Computed values

crystal, symmetry, system, method, full width at half maximum of the emission band at 300 K for hole capture at charge -3 [eV]
Ca4P6O19, P-1, "La on Ca's site, site 2i at 0.19 0.01 0.63", r2SCAN with HSE06 band edges, 0.97